Calculated properties

Within GGA-PBEsol, BaAgSbO4 [P-42c] is found to have a median photon energy hν for optical transitions of 6.875 eV.
monoclinic VCsCl$_{6}$ [C2/m] was studied in GW (G₀W₀@r2SCAN), where its calculated direct gap E$_{g}$,dir equals 3.185 eV.
Within r²SCAN, Sn5C4O [Immm] is found to have a V/N of 13.9 Å³/atom.
Within HSE, SnCl2F [I4/mmm] is found to have an E$_{form}$ of -1.43 eV atom⁻¹.